Computed values

According to rSCAN, Ag₂In₂STe₂Se [No. 5] (remark: doubtful: it includes the strain energy of another functional's geometry) has a mixing energy relative to Ag₂In₂STe₃ and Ag₂In₂SSe₃ in the C2 structure of 9.520 meV/atom.